DFT results

* AlN(10-10) (clean surface), surface N atom (bonded to 3 Al, and to In of the adsorbate; level with the adsorbate-free surface's top heavy atom; one of 2 alike) beside intact adsorbed InMe3, θ = 1.08 nm⁻²: r²SCAN+rVV10 (remark: partly dissociated, with a bond stretched by over 18%; at best metastable, as a reacted form is lower) min. N-Al bond distance 1.81 Å, max. N-Al bond distance 1.92 Å, nitrogen–indium bond distance to the adsorbate 2.33 Å